Crystal; Space group; Functional; Y 4d electron count per atom (filled states); EF-referenced center of mass of the occupied Y 4d partial DOS [eV]; Fe 3d electron count per atom (filled states); EF-referenced center of mass of the occupied Fe 3d partial DOS [eV]; Ga 4s electron count per atom (filled states); EF-referenced center of mass of the occupied Ga 4s partial DOS [eV]
Y4Fe4Ga; C2/m; r²SCAN; 2.1; -1.68; 6.8; -2.27; 1.2; -6.72